| formula | symmetry | case | method | remark | result |
|---|---|---|---|---|---|
| Si | - | defect pair of B on a lattice site and a Cr interstitial, in its lowest form at each charge | HSE06 hybrid DFT | - | formation energy change ΔE_form of the defect in charge state 0 for a -1.5% hydrostatic change in cell volume -80 meV; formation energy change ΔE_form of the defect in charge state 0 for a +1.5% hydrostatic change in cell volume 76 meV; ΔEf at -2% biaxial strain in the (001) plane, lowest-energy defect orientation, q = 0 -139 meV; ΔEf at +2% biaxial strain in the (001) plane, lowest-energy defect orientation, q = 0 123 meV; E_form(ε = -1%) − E_form(ε = 0), uniaxial σ ∥ [110], q = 0, lowest-energy orientation -41 meV; E_form(ε = +1%) − E_form(ε = 0), uniaxial σ ∥ [110], q = 0, lowest-energy orientation 20 meV |
| Y+Ta co-substituted HfO₂ with the tetragonal P42/nmc structure (cation-site fractions: 12.5% Y, 12.5% Ta) | - | stress-free, one quasi-random Hf24Y4Ta4O64 cell | DFT-LDA | not checked against measurements | shortest axis of the pseudocubic unit cell 5.040 Å; pseudocubic lattice parameter bpc, with apc ≤ bpc ≤ cpc 5.051 Å; largest pseudocubic lattice parameter 5.097 Å |
| 2H-WSe₂ | P6₃/mmc, No. 194 | O atom occupying a Se lattice site, 2H polytype, at the measured lattice, charge 0, C3v symmetry, local vibrational mode: the highest of 3 | DFT (PBEsol) | - | wave number within the harmonic approximation 512 1/cm |
| Rh(100) + 3.5 O/nm² (adsorbed on the bare surface) | - | reaction H2O(g) → O(surface) + H2(g), 1.15 nm² cell | rev-vdW-DF2//r2SCAN+rVV10 | r2SCAN+rVV10 missed its lab check | mean ΔE_rxn from zero up to this coverage 0.22 eV |
| bilayer of WSSe (S-W-Se from the bottom) on WSe2 with its upper layer shifted 1/6 of the cell's long diagonal from AbA AbA stacking | - | sites lettered from the bottom, anions in capitals, strained to a common lattice, AbA BcB is at 1/3 | r2SCAN+rVV10 | not checked against measurements | E − E(AbA BcB) 46.81 meV per unit cell; interlayer distance between facing atomic planes 3.530 Å; potential step (top vacuum minus bottom vacuum) 648.0 mV |
| MoO₂* on O-precovered Mo(110), 10.7 O nm⁻² | - | 1.12 nm² cell | RPBE//rev-vdW-DF2 | the same calculation in rev-vdW-DF2 missed its lab check on clean surfaces; the layer rearranges into a higher form than its reference, and a lower one may exist; an adsorbed state may be short-lived; the layer has a lower arrangement that the search missed | adsorption energy relative to that on the clean surface (positive = destabilized) 1.91 eV |
| amorphous SiO₂ surface with an OH density of 4.1 nm⁻² | - | tetraisopropoxohafnium adsorbed, 1.45 nm² cell, gas at 10 Pa | transition-state theory on HSE06-D3(BJ)//r2SCAN+rVV10 | not checked against measurements; one patch of a glass that a learned potential made; the slab has a lower form | log10 of the equilibrium fractional coverage by the intact molecule at 250 °C, ignoring reactions -1.2 |
| amorphous indium gallium zinc oxide (In:Ga:Zn = 1:3:6 in atomic ratio) with interstitial hydrogen | - | 154-atom sample no. 1, Fermi level at the conduction band minimum, against ½H2 | r2SCAN meta-GGA | a learned potential made the glass; not checked against measurements | formation energy of the energetically most favourable site, charge +1 -1.07 eV; most-stable-site formation energy (charge -1, only hydridic H counted at -1) 0.02 eV; energy of formation at the most favourable site as a hydroxyl group with two neighbouring trapped electrons (charge -1) -0.25 eV |